Simulation summary

C$_6$H$_6$In$_2$F$_2$Se$_4$ (space group P$\bar{1}$), at 1 GPa
functional: r2SCAN+D3(BJ)-ATM+SOC
computed band-gap energy: 2.98 eV

Ag$_5$Al$_4$ (space group I4/mmm)
functional: PET-MAD-S 1.6 (machine-learned potential)
Debye temperature Θ$_D$ from the average sound velocity: 219.8 K